Computed values

When Y2Sc3AlN6(010) surface (space group C2/m) (thickness t = 14.6 Å) is calculated with B3LYP, the calculated bandgap is 1.8 eV.

When Li6VBr2Cl6 (space group Fm-3m) is calculated with rSCAN, the calculated bandgap is 2.5 eV.

When a two-dimensional crystal of CdCl2-type cadmium dibromide (layer count 1) is calculated with PBE+D3(BJ), the calculated bandgap is 3.3 eV. As measured, bulk CdBr2 (R-3m) has a band gap of 4.5 eV.

When Hf2Ti2CN3(11-20) surface (space group R-3m) (thickness t = 4.7 Å) is calculated with optB88-vdW, the calculated bandgap is 0.0 eV.